Simulation summary

| compound | space group | case | functional | result |
|---|---|---|---|---|
| BaBi₂O₄ | C2/m, #12 | - | HSE06 hybrid DFT | theoretical band gap 3.9 eV |
| GaC₃NH₁₂ | R3m, #160 | (112̄0)-oriented surface | r²SCAN+rVV10 | E_vac − E_VBM 6.7 eV |
| MgFeCrO₄ | P4₁22, #91 | - | r²SCAN+U | shear modulus G 86 GPa; Young's modulus (Y) 225 GPa |
| Ba₂N | R3̄m, #166 | - | r2SCAN meta-GGA | formation energy per atom -0.6 eV atom⁻¹ |
| Ba3GeO4 | Pmn21 | - | HSE06 hybrid DFT | theoretical minimum direct band gap 3.59 eV |
| Ga2GeO5 | P-1 | (010) surface | r2SCAN meta-GGA | E_vac − E_VBM 7.7 eV |
| Zr₂N | P4₂/mnm, #136 | - | DFT (PBEsol) | intrinsic resistivity at 300 K 22 uOhm cm |
| Sc3SbTe3 | Pm-3m | - | HSE06 with spin-orbit coupling | theoretical band gap 0.0 eV |
| Lu₂CoAl₃ | P6₃/mmc, #194 | (112̄2)-oriented surface | r2SCAN meta-GGA | surface energy γ 1.6 J/m^2 |
| Mg₂Si₂As₃P | C2, #5 | - | HSE06 hybrid DFT | theoretical minimum direct band gap 1.83 eV |
| chalcopyrite AgInS2 | I-42d | temperature: 600, bands: hse06, carriers: electrons, doping: 19 | perturbation theory (r²SCAN) | electronic contribution to the dielectric constant as entered in AMSET 6.6 |
| Cu2ZnSiTeSe3 | P1 | - | HSE06 hybrid DFT | theoretical minimum direct band gap 1.79 eV |